{"formula": "aqueous oxidation of the Si-H bond of Si(SiH3)(PH2)(OH)-H (a cluster model of silicon with phosphorus) by peracetic acid", "case": "stepwise oxidation mechanism, 3 additional explicit waters, etchant concentration 1 mol/L", "xc": "ωB97M-V/SMD//B3LYP-D4", "remark": "this method missed its lab check", "free energy of the pre-reaction complex with respect to the isolated reactants at 25 °C [kJ mol⁻¹]": 18.1, "first transition-state Gibbs energy referenced to infinitely separated reactants (silicon–oxygen bond formation and 2 hydrogen transfers, 25 °C) [kJ mol⁻¹]": 79.2, "G(adduct intermediate) − G(separated reactants) at 25 °C [kJ mol⁻¹]": 72.7, "Gibbs energy at 25 °C of the second activated complex (formation of H–O, scission of Si–H and O–O, transfer of hydrogen) taking the separated reactants as zero [kJ mol⁻¹]": 117.3, "ΔG_PC relative to isolated reactants (T = 25 °C) [kJ mol⁻¹]": -424.9}
{"formula": "amorphous SiO2 film surface with an areal OH density of 4.1/nm²", "case": "reaction O-H* + AlMe2(OiPr) → O-AlMe(OiPr)* + CH4 (AlMe2(OiPr) = isopropoxodimethylaluminium) at a full inhibitor layer of (dimethylamino)trimethylsilane (bound by SiMe3(NMe2) + H* → SiC3H9* + C2H7N; 2.8 per nm²), less one molecule per cell,, cell footprint 1.45 nm², gas pressure set to 10 Pa", "xc": "transition-state theory on rev-vdW-DF2//r²SCAN+rVV10", "remark": "not checked against measurements; an unconfirmed saddle; one patch of a glass that a learned potential made; the separated products may be too high; the slab has a lower form; with estimated vibrations", "log10 of the net rate per site in s⁻¹ at 150 °C, ignoring competing reactions": 0.3, "log10 of the net rate per site in s⁻¹ at 250 °C, ignoring competing reactions": -0.3, "log10 of the net rate per site in s⁻¹ at 350 °C, ignoring competing reactions": -0.7}
{"formula": "dissociative electron capture by gaseous ScOCl to give ScCl⁻ and atomic oxygen", "xc": "ωB97M-V//ωB97X-D3(BJ)", "remark": "not checked against measurements", "thermochemical threshold at 0 K [eV]": 5.80}
{"formula": "the reaction NH3* → NH2* + H* on Si-terminated TaSi2(10-12)", "xc": "rev-vdW-DF2", "remark": "not checked against measurements", "reaction energy E_rxn, non-interacting separate adsorbates [eV]": -0.70}